Q: What does r2SCAN give for orthorhombic B2 Co3 Fe1 (Fmm2, #42)?
A: The mean interatomic distance between cobalt and its 15 nearest neighbouring atoms is 2.464 angstrom.